Computed values

HSE06 with spin–orbit coupling run on triclinic Ge4Se3S (space group P-1) finished: intrinsic carrier concentration at 600 K = 1e+14 cm^-3
HSE06 with spin–orbit coupling run on K4ZnP2 (space group R-3m) finished: intrinsic carrier concentration at 900 K = 5.1e+15 cm^-3